1. K hop via Si³⁺-O-Si⁴⁺ at the Si(111)–SiO2 interface (model A, crossing site 8, ∠Si-O-Si = 133°, ε = -2.4%): HSE06 hybrid DFT defect formation energy E_form, taking the atom in crystalline silicon as the reference -4.06 eV, Em 0.0900 eV
2. interfacial O-Si⁴⁺-O hop of Ge in Si(110)/SiO2 (model D, site 12, θ(Si-O-Si) = 128°, 127°): r²SCAN (VASP, relaxed, arrangements: 8, force limit: 0.01) defect formation energy E_form, taking the atom in crystalline silicon as the reference 3.89 eV
3. Si diffusion step along Si(0)-Si(II)-O at the Si(111)-SiO2 boundary strained by -2.0% (structure A, entry 28, 2.46 Å Si-Si bond, 136° Si-O-Si angle): HSE06 (CP2K, on a learned potential's structure, auxiliary basis: admm-tz2p) defect formation energy E_form, taking the atom in crystalline silicon as the reference 2.66 eV
4. hydrogen hop along the Si¹⁺–O–Si⁴⁺ bridge in model D of the interface between silicon (110) and SiO2 (crossing path 16, Si–O–Si bond angle of 140°): HSE06 hybrid DFT defect formation energy E_form, taking the atom in crystalline silicon as the reference -0.09 eV, net energy change on hopping 0.230 eV, Em 1.00 eV